Calculated properties

compound	system	theory	remark	Δμ_spin of the ferromagnetic slab (coated − uncoated) [μB per molecule]
unmodified nickel (111)	ordered monolayer of the carboxylic acid C9H18O2 (R-COOH → RCOO* + ½ H2, R = octyl), areal density 3.85 nm⁻², 1-molecule supercell	BEEF-vdW on rev-vdW-DF2 geometries	not checked against measurements; uncertain by about 0.2 μB	0.2